According to DFT-LDA, rock salt GaN with Er on 33.3% of the cation sites (stress-free, one quasi-random Ga32Er16N48 cell) (remark: not checked against measurements) has an a-axis lattice parameter of 4.475 Å.

According to DFT-LDA, erbium-doped zinc blende AlN, 16.7 at.% on the cation sublattice (relaxed lattice parameters and positions (zero stress), one Al40Er8N48 SQS, no configurational averaging) (remark: not checked against measurements) has an a-axis lattice parameter of 4.471 Å.